Crystal	Space group	Case	Theory	Lattice contribution to the thermal conductivity along a within one grain of size 100 nm [W/(m·K)]	Phonon thermal conductivity in the b direction inside one 100 nm grain [W/(m·K)]	κ_L along c in a single 100 nm grain [W/(m·K)]
Y3MnInS7	P63, No. 173	at a temperature of 600 K	r²SCAN	0.63	0.63	0.82
Sr3SeS2	P-3m1, No. 164	at a temperature of 300 K	r2SCAN+rVV10	5.4	5.4	4.6